Calculated properties

W2Mo2S7Te (space group P3m1, No. 156), As_{S} center (site 5 of 7), on 1 of 21 sublattice sites
functional: rVV10
remark: doubtful
net spin moment of the cell: 0.250 μB
largest spin moment on one atom: 0.035 μB

CeFeCoP2 (space group I-4m2), (100) surface, 7.5 Å film
functional: PBE
remark: doubtful
surface energy: 1.6 J/m2

B2AlP2As (space group P3m1), (11-20) surface, 7.0 Å film
functional: HSE06
electron affinity: 4.4 eV

MnSeO3 (space group Pnma)
functional: LDA
remark: not the ground state
largest spin moment on one atom: 4.797 μB
observed: ordered moment = 4.64 μB (perovskite, for Mn, 2.6 K, neutron powder diffraction)

P-Cu2WS4, ultrathin sheet, thickness of 2 layers
functional: vdW-DF-cx
ionization potential: 5.8 eV

HfTi3N4 (space group R-3m, No. 166), Sn_{Ti} center (site 2 of 2), on 1 of 12 sublattice sites
functional: LDA
density of states within about 0.4 eV of the Fermi level: 0.421 states/eV per atom

InGa2Al3Te6, ultrathin sheet
functional: PBE
remark: doubtful
ionization potential: 5.1 eV

rhombohedral Al4C3, N_{C} center (4-fold site), (0001)-oriented, in-plane biaxial strain of -1.5%, 1 of 12 sites doped
functional: PBEsol
lattice constant a: 3.289 Å
lattice constant c: 25.03 Å
mean distance from the doped site to its 4 nearest neighbours: 1.912 Å
change in volume per atom: -0.279 %